DFT results

Si vacancy near the interface of SiO2 on Si(001) under 1.5% biaxial compression, 7.7 Å into the Si from interface 1, at a site bonded to 4 Si / hybrid DFT (HSE06) (remark: one site in one model; this method missed its lab check) / isotropic Si-29 hyperfine coupling of the atom with the most spin (charge state +1): -296.9 MHz